Computed values

r²SCAN+rVV10 run on amorphous Si36F8O68 representing fluorosilicate glass (SiOF) with 7 at.% F, reaction Si-O + HBr → Si-Br + H-O of one molecule with one Si-O bond, at one 1.59 Å bond picked as typical, with the attacked Si bonded to 1 F and 3 O, and the leaving O to 2 Si at an angle of 153° to the bond, with the molecule beside it, before it reacts (remark: the glass is a bond-switching model) finished: partial charge of the attacked silicon from Bader analysis = 3.28 e, net Bader charge on the departing O = -1.64 e, Bader charge q of the Br from the incoming molecule = -0.17 e, net atomic charge of the transferred H from Bader analysis = 0.19 e
rev-vdW-DF2 run on substitutional H at a site 2.3 Å below the Ru(10-11) surface, vacancy formation included, H at the side of the vacancy finished: Δz of H from the topmost clean-surface atoms (positive outward) = -2.91 Å, distance of H from the ideal lattice position = 1.16 Å, d_min(H–Ru) = 1.83 Å, AIM atomic charge q_H = -0.13 e, maximum host-atom displacement Δr_max = 0.10 Å
optB86b-vdW run on antiparallel bilayer of GaSe-type AlSe on GaSe sliding from AbbA BaaB to AbbA CbbC stacking, site letters run upward, cations lowercase and anions uppercase, layers constrained to equal in-plane lattice constants (remark: not checked against measurements; sensitive to the choice of valence shells) finished: interlayer binding energy (in AbbA CbbC stacking) = 18.70 meV/Å², energy barrier for interlayer sliding away from AbbA CbbC stacking = 13.97 meV per unit cell, sliding barrier per area (out of AbbA CbbC stacking) = 1.140 meV/Å², sliding barrier per unit cell out of AbbA BaaB stacking = 12.98 meV per unit cell, peak interlayer shear stress (out of AbbA CbbC stacking) = 269 MPa
DFT (r2SCAN) run on amorphous In-Ga-Zn oxide (In:Ga:Zn = 10:1:1), O atom (bonded to 4 In; 3.50 Å from the defect) at interstitial H (charge -1; as H on metal; nearest metals In at 1.9 Å, In at 2.2 Å, Ga at 2.9 Å, Zn at 2.9 Å and In at 3.1 Å) (remark: not checked against measurements; a learned potential made the glass; usually not the lowest form at this charge; without the cell's charged background, about 0.2 eV higher per unit of positive charge; with the core hole its sign may differ) finished: initial-state contribution to the O 1s binding energy shift from the average over O atoms in the defect-free film = 0.20 eV, initial-state O 1s core-level binding energy shift relative to the same atom in the defect-free structure = -0.06 eV
PBEsol on HSE06 geometries run on A-type La2O3, pair made of aluminum replacing lanthanum and strontium replacing lanthanum (AlLa–SrLa), charge 0, spin 1/2, about C1 symmetry, nucleus: O with 1 Al at 1.79 Å and 3 La at 2.49 to 3.24 Å, 2.74 Å from the atom with the most spin (remark: a lower, rearranged state exists) finished: isotropic ¹⁷O HFCC = -13.5 MHz, anisotropic ¹⁷O hyperfine coupling constant b (A∥ = a + 2b) = -27.1 MHz, nuclear quadrupole coupling constant of ¹⁷O = 2.59 MHz, net unpaired spin inside the atomic Voronoi polyhedron = 0.181 electrons
rev-vdW-DF2 run on bare (110)-oriented tantalum surface, ordered monolayer of the thiol C12H23F3S (R-SH → RS* + ½ H2, R = 12,12,12-trifluorododecyl) (remark: this kind of calculation missed its lab check) finished: grafting density σ with minimum energy per molecule (σ = 3.26, 3.72 or 4.35) = 3.26 molecules/nm²
r²SCAN on HSE06 geometries run on wurtzite GaN (P63mc), Li on Ga's site next to Mn on Ga's site, charge 0, spin 1, about Cs symmetry, nucleus: N with 1 Mn at 1.71 Å, 2 Ga at 2.00 Å and 1 Li at 2.27 Å, 1.71 Å from the atom with the most spin (remark: in a test radical the isotropic part was over 25% off the all-electron value) finished: a_iso(¹⁴N) = -1.36 MHz, axial part b of the ¹⁴N hyperfine interaction (A∥ = a_iso + 2b) = -1.79 MHz
rev-vdW-DF2//r²SCAN+rVV10 run on bare GaP(110), reaction AsH2C(CH3)3(g) → AsHC(CH3)3* + H* (dissociative adsorption; AsHC(CH3)3 goes to the Ga atom and H to the P atom) at two bonded surface atoms (bare Ga and bare P), simulation cell of area 1.25 nm² (remark: r2SCAN+rVV10 missed its lab check on barriers) finished: barrier height ΔE‡ referenced to the adsorbed reactant state = 1.02 eV, E(TS) − E(separated reactants) = 0.10 eV, activation barrier for the reverse reaction = 1.11 eV
DFT (r2SCAN) run on HfB2 (P6/mmm), AlB2-type structure, in shear on (0001) along [1-100], other stresses relaxed finished: strain perpendicular to the slip plane at a shear strain of 1.4% = 0.0 %, strain perpendicular to the slip plane at a shear strain of 3.5% = 0.2 %, strain perpendicular to the slip plane at a shear strain of 7% = 0.7 %, strain perpendicular to the slip plane at a shear strain of 10.5% = 1.5 %, strain perpendicular to the slip plane at a shear strain of 14% = 2.6 %, strain perpendicular to the slip plane at a shear strain of 17.5% = 4.0 %
LC-ωPBE-D3(BJ)/SMD//B3LYP-D4 run on aqueous-phase rupture of the Si–O linkage by H3PO4 in titanium silicate modeled as the cluster SiF3-OTi(OH)3, 3 added explicit waters, c(etchant) = 1 mol/L, along the associative path (remark: this method missed its lab check; includes the metal's uptake of water; the metal may hold too few waters; forms with a further bridge, which can be much lower, were left out) finished: Gibbs free energy of the reactant complex relative to the separated reactants at 25 °C = -7.5 kJ/mol, Gibbs free energy change at 25 °C from the separated reactants to transition state 1 (Si-O bond-forming step) = 16.0 kJ/mol, Gibbs energy change from the separated reactants to the first intermediate (adduct) at 25 °C = -11.4 kJ/mol, G_rel of the 2nd TS (2 H transfers, T = 25 °C, zero at isolated reactants) = 17.1 kJ/mol, Gibbs free energy of the second intermediate (adduct) relative to the separated reactants at 25 °C = 3.1 kJ/mol, free energy of the product complex with respect to the isolated reactants at 25 °C = 9.8 kJ/mol
DFT (r2SCAN) run on nitrogen at the coincidence-lattice interface between the (001) faces of Mo and TiN, preferred site, area per solute 0.79 nm², surface cell ratio 8:9, relative rotation 45°, residual TiN strain -0.7% / -0.7% (remark: an idealized interface, with no sites tried inside the TiN) finished: smallest N-N spacing around the solute, measured from the solute atom = 2.85 Å
DFT (r2SCAN) run on H_i in the interfacial region of GeO2 on Ge(001), 0.3 Å from interface 2 in a-GeO2, bonded to 1 O for q = +1 and to 1 Ge for q = -1 (remark: one site in one model; shallow levels aren't counted) finished: thermodynamically stable charge state across the entire band gap of Ge = 1 e
DD-r²SCAN run on MgO (Fm-3m), vacancy of O, net spin 1 μB at charge +1 and 0 μB at charge 0 (remark: such barriers missed their lab check, and real ones can be far lower) finished: height of the crossing point above the initial-state minimum in the configuration coordinate diagram, electron capture at q = +1 = 1.23 eV, Marcus activation energy for electron capture by the defect in charge state +1 = 1.08 eV
HSE06 ΔSCF on r²SCAN+rVV10 geometries run on bare m-HfO2(-111) surface, Si atom (in C2H6ClSi; bonded to 2 C and Cl, and to O of the surface) of reacted SiMe2Cl2 (split into C2H6ClSi (on Hf and O) and Cl (on Hf)), surface concentration Γ = 0.76 nm⁻² (remark: not checked against measurements; other products may be lower) finished: core-level Si 2p3/2 binding-energy shift (relative to Si bonded to 2 C and 2 Cl in gaseous SiMe2Cl2) = -0.82 eV
binary-encounter-Bethe (BEB) theory on Hartree-Fock orbitals with an ωB97M-V threshold run on gaseous CoCl2(NMe3), name: dichloro(trimethylamine)cobalt (remark: not checked against measurements) finished: total EI cross section (10 eV) = 0.0163 Å², total EI cross section (12 eV) = 0.314 Å², total EI cross section (15 eV) = 2.17 Å²
transition-state theory with Eckart tunneling on PW6B95-D3(BJ)//ωB97X-D3(BJ) run on gas-phase ligand exchange Rh(hfac)(CO)2 + Zn(C2H5)2 → Rh(C2H5)(CO)2 + Zn(C2H5)(hfac), hfac: hexafluoroacetylacetonate (remark: not checked against measurements) finished: base-10 logarithm of the limiting high-pressure rate constant k∞ in cm³ molecule⁻¹ s⁻¹ at 100 °C = -18.6, base-10 logarithm of the limiting high-pressure rate constant k∞ in cm³ molecule⁻¹ s⁻¹ at 200 °C = -18.1, base-10 logarithm of the limiting high-pressure rate constant k∞ in cm³ molecule⁻¹ s⁻¹ at 300 °C = -17.8, base-10 logarithm of the limiting high-pressure rate constant k∞ in cm³ molecule⁻¹ s⁻¹ at 400 °C = -17.5
hybrid DFT (HSE06) run on monoclinic ZrO2, bismuth replacing zirconium (BiZr), charge 0, spin 1/2, about C1 symmetry, nucleus: O with 2 Zr at 2.07 to 2.09 Å and 1 Bi at 2.20 Å, 2.2 Å from the atom with the most spin (remark: this charge is never the stable one) finished: ¹⁷O A-tensor eigenvalue of smallest magnitude = -1.25 MHz, principal component of A(¹⁷O) with the second-largest magnitude = -1.44 MHz, principal component of A(¹⁷O) with the largest absolute value = -40.7 MHz, core-polarization contribution to the ¹⁷O isotropic hyperfine coupling constant = 11.0 MHz
harmonic transition-state theory on RPBE//rev-vdW-DF2 run on the reaction Ir(cyclo[CCHCHCHCH])(C2H4)2* → Ir(C2H4)2* + cyclo[CCHCHCHCH]* on Ir(211) (remark: an adsorbate's ring lies on the surface, and has nearly left its metal; the barrier may be too low, as DFT didn't follow the whole path) finished: lg(k_fwd/s⁻¹) at 200 °C = 5.3, lg(k_fwd/s⁻¹) at 300 °C = 6.5, lg(k_fwd/s⁻¹) at 400 °C = 7.4
rev-vdW-DF2 run on N2H4(ad) → 2 NH2(ad) on Mo(321) (N(CH3)2 precoverage: 3.6 nm⁻²), A = 1.11 nm² finished: N–N distance at the transition state (breaking bond) = 1.83 Å, abs(ν_imag) at the TS, rigid slab = 567 1/cm, net Bader charge of the adsorbate at the transition state = -0.32 e, change in forward activation energy on including zero-point energy = -0.11 eV
HISS run on Na_i near the a-Al2O3/a-InGaZnO4 interface, 1.6 Å into the amorphous InGaZnO4 from interface 1, bonded to 4 O at charge +1 (remark: one site in one model; shallow levels aren't counted) finished: most stable charge state over the full EF range of the a-InGaZnO4 bandgap = 1 e
PBE0-D3(BJ)//ωB97X-D3(BJ) run on gas-phase ion-pair formation e⁻ + Ru(CO)4(py) → Ru(CO)4⁻ + pyridine⁺ + e⁻, py: pyridine (remark: not checked against measurements) finished: thermodynamic threshold (T = 0 K) = 8.08 eV
r²SCAN with half a core hole run on amorphous InGaZnO4 of low density (5.53 g/cm³), O atom (neighbours Zn at 1.95 Å (which has 4 O), Zn at 1.96 Å (5 O), In at 2.21 Å (6 O), In at 2.28 Å (6 O)), defect-free, quenched sample 8, 1 eV broadening, energy scale calibrated to ZnO's measured peak (remark: not checked against measurements; a learned potential made the glass) finished: O K-edge XAS peak cross-section (1st of 2 peaks) = 0.99 Mb, maximum cross-section σ_max of O K-edge absorption peak 2 of 2 = 0.96 Mb
PBEsol (partly with r²SCAN force constants) + T-matrix and Boltzmann transport run on B4 ZnO, silver replacing zinc (AgZn), -1 charge state, 1 × 10²⁰ defects per cm³, at 300 K within the relaxation time approximation, excluding scattering by free carriers (remark: the same calculation in r2SCAN missed its lab check on dopants that give free carriers; the defect's scattering is probably a little low; rough, as an atom is too loosely held to be harmonic) finished: upper cutoff frequency for 50% of the cumulative phonon thermal conductivity = 2.5 THz, MFP below which phonons contribute 50% of the lattice thermal conductivity = 46 nm
harmonic transition-state theory on RPBE//rev-vdW-DF2 run on the reaction cyclo[C(CHCH)CHCHCHCH]* → cyclo[C(CHC)CHCHCHCH]* + H* on Al-terminated Ni2Al3(10-11) finished: lg(k_fwd/s⁻¹) at 200 °C = 4.0, lg(k_fwd/s⁻¹) at 300 °C = 5.7, lg(k_fwd/s⁻¹) at 400 °C = 6.8, common logarithm of the rate constant of the back reaction in s⁻¹ per site, at 300 °C and unit coverages = 2.7
HISS + one-dimensional multiphonon theory with HSE06 coupling run on 4H-SiC (P63mc), pair made of aluminum replacing silicon and a missing silicon atom (AlSi–VSi), first defect on the hexagonal (h) and second on the cubic (k) Si site, net magnetic moment 3 μB when the charge is -2 and 2 μB when it is -3 (remark: the spin is unsure; the pair isn't bound at some charges; from an extrapolated curve; such values missed their lab check badly, and real capture can be far faster) finished: direct multiphonon-emission cross section for conduction-band electron capture at 300 K, q = -2 = 2.9e-20 cm²
r²SCAN with HSE06 band edges run on YAG (Y3Al5O12) (Ia-3d), lead replacing aluminum (PbAl), Wyckoff 16a site with 6 O neighbours, mean distance 1.92 Å, chemical potentials set to the elemental phases (remark: not checked against measurements) finished: formation energy (EF = Eg/2) = 7.40 eV, defect charge state q (EF at midgap) = 1 e
ωB97M-V//r²SCAN+rVV10 run on CuCl(110), reaction Cu* + Cl* + iPrOH(g) → Cu(OiPr)* + HCl(g) at a top Cu atom (originally bonded to 3 Cl), 1.60 nm² cell (remark: not checked against measurements; the whole slab distorted, so it may not be the real surface) finished: reaction energy of the ligand's uptake = 0.81 eV
DFT (r2SCAN) run on amorphous In-Ga-Zn oxide (In:Ga:Zn = 3:2:1), O atom (bonded to 2 In and 1 Ga; to 1 In and 2 Ga without the defect; 1.61 Å from the defect) at an O vacancy with one H 6.8 Å away (charge +1; as H on metal; the missing O was bonded to 2 In, 1 Ga and 1 Zn; the metals nearest to the vacant site are Zn at 1.9 Å, In at 1.9 Å, Ga at 2.3 Å, In at 2.5 Å and In at 3.4 Å) (remark: such values missed their lab check; a learned potential made the glass; includes a lasting rearrangement of the glass) finished: oxygen-17 quadrupolar coupling C_Q = 3.82 MHz, quadrupolar asymmetry = 0.11
PBEsol ΔSCF on r²SCAN+rVV10 geometries run on α-cristobalite SiO2(101) with 4.9 OCH3 per nm², surface C atom (bonded to 3 H, and to N of the adsorbate; 0.8 Å above the adsorbate-free surface's top heavy atom) beside reacted NH3 (split into CH5N (with CH3 from the slab, with no bond to the surface) and H (on O)), coverage 0.61 per nm² (remark: its lab check passed, but had no case like this; other products may be lower) finished: C 1s core ionization energy (relative to the vacuum level of the surface with no adsorbate, calibrated using one experimental peak) = 290.78 eV
DFT (r2SCAN) run on Ge (Fd-3m), ordered alloy with Sn on 1 of 8 Ge sites, neutral Ge7Sn cell of symmetry P-43m, in shear on (111) along [11-2], other stresses relaxed (remark: not checked against measurements; earlier instabilities weren't tested) finished: ideal shear strength (ISS) taken as the first peak in true stress = 5.25 GPa, engineering shear strain at peak shear stress = 28 %, solute-induced relative change in the ideal shear strength (ISS) of the host = -15.5 %
r²SCAN on r²SCAN+rVV10 geometries run on bare (111)-oriented nickel surface, surface Ni atom (bonded to 2 H and 9 Ni; 0.1 Å above the adsorbate-free surface's top heavy atom) beside the adsorbed product of the step H2 → H* + H* (H2 dissociates at a bond to H), surface concentration Γ = 1.20 nm⁻² (remark: the product may have lower forms) finished: ground-state Bader charge of Ni = 0.10 e, final-state partial charge on Ni from Bader analysis, including the charge of the core hole = 0.26 e, local spin magnetic moment on Ni in the ground state = 0.43 Bohr magnetons, spin magnetic moment localised on the nickel site with the core-level vacancy present = -0.03 Bohr magnetons
r²SCAN+rVV10 run on TiO2-terminated tetragonal SrTiO3(001), initially clean, with 7.4 HCl nm⁻² adsorbed, cell area 1.21 nm² (remark: a rebuilt layer, which a real surface needn't reach; from a provisional projection) finished: mean Cl–Sr bond ICOHP for added Cl coordinated by 1 Sr and 1 Ti atoms = -1.00 eV, mean ICOBI(Cl–Sr) bond order, added Cl bonded to 1 Sr and 1 Ti = 0.13, avg. Cl–Ti ICOHP, added Cl bonded to 1 Sr and 1 Ti = -2.91 eV, mean Cl–Ti ICOBI bond order of added Cl atoms bonded to 1 Sr and 1 Ti = 0.51